[rVV10] chromium selenide bromide (space group No. 156), 2D slab, 3L: largest local magnetic moment (spin contribution) = 3.020 μB, E_MCA (positive: easy axis, negative: easy plane) = -0.014 meV per atom, magnetocrystalline anisotropy constant times film thickness, K·t (positive for an easy axis) = -0.175 mJ/m², orbital contribution to the magnetic moment of the most magnetic element = 0.003 μB
[DFT (r2SCAN)] NaCrF6 (space group Fm-3m), Sr substituting for Na, 1 in 4: largest local magnetic moment (spin contribution) = 1.228 μB
[PBEsol+SOC] NpOSe(100) surface (space group No. 129), 3.8 Å thin film: largest local magnetic moment (spin contribution) = 2.804 μB, highest atom-resolved orbital moment mL in absolute value = 2.494 μB
[DFT (r2SCAN)] erbium oxyselenide (space group No. 164) (remark: doubtful: the cell isn't fully relaxed): largest local magnetic moment (spin contribution) = 2.925 μB
[HSE12] Cs2KCrBr6(110) surface (space group No. 225), 11.8 Å thin film: largest local magnetic moment (spin contribution) = 3.038 μB
[rVV10] Mn2NiO8 (space group No. 147), 2D slab, 3L: largest local magnetic moment (spin contribution) = 1.299 μB
[LDA+U] Li2MgCoF6 (space group R3): largest local magnetic moment (spin contribution) = 2.760 μB
[DFT (r2SCAN)] LaSm3N4 (space group No. 221): largest local magnetic moment (spin contribution) = 4.950 μB
[HISS] Co2Ge3O8 (space group C2/m), (100) surface, 14.3 Å film: largest local magnetic moment (spin contribution) = 2.683 μB
[hybrid DFT (HSE06)] monoclinic wolframite-type CuWO4 (space group P2/c), (010) surface, 11.0 Å film (remark: not the ground state): largest local magnetic moment (spin contribution) = 0.813 μB
[HSE12s] Ba3FeN3 (space group P63/m), S substituting for N, 1 in 12 (remark: doubtful: the run may have ended in a false, metastable or unconverged electronic or spin state): largest local magnetic moment (spin contribution) = 2.151 μB
[LDA+U] Cs7Fe4F15 (space group No. 14): largest local magnetic moment (spin contribution) = 3.725 μB
[BEEF-vdW] PbCuF4 (space group No. 12): largest local magnetic moment (spin contribution) = 0.684 μB
[Hartree-Fock] defect antifluorite Li6CoO4: largest local magnetic moment (spin contribution) = 2.778 μB
[DFT (r2SCAN)] BaMoF6(11-20) surface (space group No. 166), 11.2 Å thin film: largest local magnetic moment (spin contribution) = 1.260 μB
[DFT (r2SCAN)] HZO (space group No. 109), Sc at the Hf position, substitution level 1/4 (remark: doubtful: the cells may differ in a second way, such as a distortion that only some of them made, so their differences needn't come from the stated change): largest local magnetic moment (spin contribution) = 0.522 μB
[r2SCAN+D3(BJ)] In3GaAl3P7 (space group No. 8), neutral P-site vacancy (site 1 of 7), 42-site supercell: largest local magnetic moment (spin contribution) = 0.100 μB
[DFT (r2SCAN)] Ba2WMoO8 (space group I-4), Cl substituting for O (next to 1 W), 1 in 16 (remark: doubtful: differences from other cells or methods may come from unequal k-meshes, smearings or other settings): largest local magnetic moment (spin contribution) = 0.322 μB
[DFT (r2SCAN)] MgOsO4, (010) film, about 13 Å thick ({110} on the underlying tetragonal axes), with Se for the outermost O (remark: doubtful: the result may have an error that comes from the set-up or the analysis): largest local magnetic moment (spin contribution) = 0.893 μB
[DFT (LDA)] KGeVCl6 (space group P312), (11-20) surface, 13.0 Å film: largest local magnetic moment (spin contribution) = 1.845 μB
[hybrid DFT (HSE06)] In2MnTeO8(100) surface (space group No. 65), 9.9 Å thin film: largest local magnetic moment (spin contribution) = 2.802 μB
[DFT (PBEsol)] NaFeO6I (space group P312), (11-20) surface, 10.0 Å film: largest local magnetic moment (spin contribution) = 2.793 μB
[DFT (r2SCAN)] Ba3NiO4 (space group R-3c), Mn substituting for Ni, 1 in 4 (remark: doubtful): largest local magnetic moment (spin contribution) = 3.792 μB
[hybrid DFT (HSE06)] hexagonal Gd2O2S (space group P-3m1), (11-20) surface, 3.8 Å film: largest local magnetic moment (spin contribution) = 6.883 μB
[PBEsol+U] SrNi4O8 (space group R-3m): largest local magnetic moment (spin contribution) = 1.730 μB
[DFT (PBEsol)] CaVO2 (space group C2/m): largest local magnetic moment (spin contribution) = 2.016 μB
[DFT (r2SCAN)] copper chromium disulfide(11-20) surface (space group No. 160), 3.5 Å thin film: largest local magnetic moment (spin contribution) = 3.121 μB
[BEEF-vdW] Ra2TeF2 (space group No. 139), As at the Te position, substitution level 1/5 (remark: doubtful: differences from other cells or methods may come from unequal k-meshes, smearings or other settings): largest local magnetic moment (spin contribution) = 0.286 μB
[optPBE-vdW] Fe2P2O7 (space group C2/m), (010) surface, 11.9 Å film: largest local magnetic moment (spin contribution) = 3.625 μB
[DFT (r2SCAN)] CoTiRhSe4(010) surface (space group No. 8), 7.0 Å thin film: largest local magnetic moment (spin contribution) = 2.004 μB
[r2SCAN+D3(BJ)] Y15AuO24 (space group No. 148): largest local magnetic moment (spin contribution) = 0.880 μB
[hybrid DFT (HSE06)] LaCrS3(001) surface (space group No. 62), 13.0 Å thin film: largest local magnetic moment (spin contribution) = 3.014 μB